First-principles data

Within r2SCAN, C in an interstitial position in NiPdSi2 (P21/m) is found to have an Eb of one added C atom of -2.26 eV, an effective volume of one added carbon atom of 8.0 Å^3 and a change in total cell magnetisation on addition of one carbon atom of 0.00 μ_B.